reaction RuO(dmbd)* → RuO* + dmbd* on Ru(10-15), dmbd: 2,3-dimethylbutadiene by harmonic transition-state theory on r²SCAN+rVV10//rev-vdW-DF2 (remark: the same calculation in rev-vdW-DF2 missed its lab check on barriers) -> log10(k1/s⁻¹), forward step, T = 200 °C 10.0, log10(k1/s⁻¹), forward step, T = 300 °C 10.5, log10(k1/s⁻¹), forward step, T = 400 °C 10.9, lg(k_rev/s⁻¹) at 300 °C, site-normalised, unit coverages 5.3
the reaction Me-amd* → CH3CNCH3* + CH3N* on Si-terminated MnP-type RhSi(011) (axes b < a < c), Me-amd: N,N'-dimethylacetamidinate by harmonic transition-state theory on rev-vdW-DF2 (remark: this method missed its lab check on barriers) -> log10(k1/s⁻¹), forward step, T = 200 °C 2.3, log10(k1/s⁻¹), forward step, T = 300 °C 4.2, log10(k1/s⁻¹), forward step, T = 400 °C 5.5, lg(k_rev/s⁻¹) at 300 °C, site-normalised, unit coverages 10.9
reaction chain-C6* → 2 CCC* on Al-terminated θ-CuAl2(001), chain-C6: a chain of bare carbon atoms by harmonic transition-state theory on RPBE//rev-vdW-DF2 (remark: a much lower path may exist) -> log10(k1/s⁻¹), forward step, T = 200 °C -6.8, log10(k1/s⁻¹), forward step, T = 300 °C -3.5, log10(k1/s⁻¹), forward step, T = 400 °C -1.1
Al(C2H5)2 + RuCl2(CO)3 → Al(C2H5)2Cl + RuCl(CO)3 reaction with all species adsorbed on Al-terminated RuAl(100) by harmonic transition-state theory on rev-vdW-DF2 (remark: this method missed its lab check on barriers; close to its periodic image, so may depend on the cell's size; no saddle, as the path falls straight to the products) -> log10 of the forward reaction rate per site in s⁻¹ at unit coverages and 200 °C 7.5, log10 of the forward reaction rate per site in s⁻¹ at unit coverages and 300 °C 8.0, log10 of the forward reaction rate per site in s⁻¹ at unit coverages and 400 °C 8.4, lg(k_rev/s⁻¹) at 300 °C, site-normalised, unit coverages -2.1
loss of one H atom from adsorbed (CH3)3CNH to the Mo(111) surface, leaving (CH3)3CN* and H* by harmonic transition-state theory on optB88-vdW//rev-vdW-DF2 (remark: the same calculation in rev-vdW-DF2 missed its lab check on barriers) -> log10(k1/s⁻¹), forward step, T = 200 °C 4.9, log10(k1/s⁻¹), forward step, T = 300 °C 6.5, log10(k1/s⁻¹), forward step, T = 400 °C 7.6, lg(k_rev/s⁻¹) at 300 °C, site-normalised, unit coverages 3.7
the reaction IrH(CO)* → IrH* + CO* on Ir(111) by harmonic transition-state theory on rev-vdW-DF2 (remark: this method missed its lab check on barriers) -> log10(k1/s⁻¹), forward step, T = 200 °C 8.2, log10(k1/s⁻¹), forward step, T = 300 °C 9.0, log10(k1/s⁻¹), forward step, T = 400 °C 9.5, lg(k_rev/s⁻¹) at 300 °C, site-normalised, unit coverages 10.4
the reaction Mo(PF3)2* → Mo(PF3)* + PF3* on Si-terminated hexagonal MoSi2(10-11) by harmonic transition-state theory on rev-vdW-DF2 (remark: this method missed its lab check on barriers; only an estimate, as no saddle converged) -> log10(k1/s⁻¹), forward step, T = 200 °C -0.8, log10(k1/s⁻¹), forward step, T = 300 °C 1.7, log10(k1/s⁻¹), forward step, T = 400 °C 3.5, lg(k_rev/s⁻¹) at 300 °C, site-normalised, unit coverages 5.7
the reaction Si2H6* + Cl* → SiH3SiH2* + HCl* on Si-terminated ZrSi2(021) (axes c < a < b) by harmonic transition-state theory on RPBE//rev-vdW-DF2 (remark: a pose with a barely broken bond is lower) -> log10 of the forward reaction rate per site in s⁻¹ at unit coverages and 200 °C -1.2, log10 of the forward reaction rate per site in s⁻¹ at unit coverages and 300 °C 1.4, log10 of the forward reaction rate per site in s⁻¹ at unit coverages and 400 °C 3.1
formation of MoONCl2* and HCl* from MoONCl3* and H* on the (001) facet of β-Mo2N terminated by both molybdenum and nitrogen by harmonic transition-state theory on RPBE//rev-vdW-DF2 (remark: the saddle is mainly another motion than the bond's breaking) -> log10 of the forward reaction rate per site in s⁻¹ at unit coverages and 200 °C -8.1, log10 of the forward reaction rate per site in s⁻¹ at unit coverages and 300 °C -4.1, log10 of the forward reaction rate per site in s⁻¹ at unit coverages and 400 °C -1.4, lg(k_rev/s⁻¹) at 300 °C, site-normalised, unit coverages -4.7
loss of one H atom from adsorbed SiHBr2 to the surface, forming SiBr2* and H*, on Si-terminated Mo3Si(110) by harmonic transition-state theory on RPBE//rev-vdW-DF2 -> log10(k1/s⁻¹), forward step, T = 200 °C 11.5, log10(k1/s⁻¹), forward step, T = 300 °C 11.8, log10(k1/s⁻¹), forward step, T = 400 °C 12.0, lg(k_rev/s⁻¹) at 300 °C, site-normalised, unit coverages 13.0
reaction Rh(acac)* + O* → Rh* + CH3C(O)2CHC(CH3)O* on Rh(111), acac: acetylacetonate by harmonic transition-state theory on optB88-vdW//rev-vdW-DF2 (remark: the same calculation in rev-vdW-DF2 missed its lab check on barriers; the saddle is only one stage's, and another may be higher; DFT didn't follow the whole path) -> log10 of the forward reaction rate per site in s⁻¹ at unit coverages and 200 °C -2.3, log10 of the forward reaction rate per site in s⁻¹ at unit coverages and 300 °C 0.2, log10 of the forward reaction rate per site in s⁻¹ at unit coverages and 400 °C 2.0, lg(k_rev/s⁻¹) at 300 °C, site-normalised, unit coverages 10.8
reaction AlCpCl* → Al(Cp)* + Cl* on Al/Sc-terminated Al3Sc(111) by harmonic transition-state theory on RPBE//rev-vdW-DF2 -> log10(k1/s⁻¹), forward step, T = 200 °C 13.0, log10(k1/s⁻¹), forward step, T = 300 °C 13.1, log10(k1/s⁻¹), forward step, T = 400 °C 13.1, lg(k_rev/s⁻¹) at 300 °C, site-normalised, unit coverages 9.3